Crystal, Symmetry, Case, Functional, Remark, Electron band mass [mₑ]
orthorhombic ZnGeN2, "Pna21, no. 33", +1% uniaxial strain along [001], r2SCAN, -, 0.19
ordered GaSe0.75S0.25, "Cm, no. 8", +2.25% shear strain between [010] and [100], rev-vdW-DF2, -, 0.12
C10H10Cl6IN2P, "C2/m, no. 12", -, r²SCAN+D3(BJ), -, 1.18
ordered GaTe0.25Se0.5S0.25, "P3m1, no. 156", -, PBEsol+D3(BJ), -, 0.13
SiI3At, Pmn21, at 6 GPa, rev-vdW-DF2, -, 0.40
C26H26S2, "P-1, no. 2", at 2 GPa, r²SCAN+D3(BJ), doubtful, 2.62
BeCd3SeTe3, "Amm2, no. 38", -, HSE06, -, 0.13
C6H8N3O5Re, P-1, -, r²SCAN+D3(BJ), doubtful, 6.90
ordered PbMg0.5Zn0.5S2, "Pm, no. 6", on the lattice of Pb2MgZnSe4, HSE06, "doubtful: a control may not isolate what it is meant to, or may not be quite as described", 0.52
Ba2MnS3, "Pnma, no. 62", -, r²SCAN+rVV10, not the ground state, 1.30
In3Al4P4As3, R3m, at 6 GPa, PBEsol, -, 0.34
Pb4CdS4Te, "I4/m, no. 87", "+1% uniaxial strain along [100], other dimensions held", PBEsol, -, 0.22
LiTiRhPb, "F-43m, no. 216", -, r2SCAN, doubtful, 7.43
Rb2SiAsP, "Ima2, no. 46", -, LAK, -, 0.64
In2CS, I-42d, +3% uniaxial strain along [110], GLLB-SC, -, 0.09
Ag4CuCl5, "R3m, no. 160", +1.6% biaxial strain in the (0001) plane, PBEsol, doubtful: the gap is so narrow that the bands may be inverted, 0.22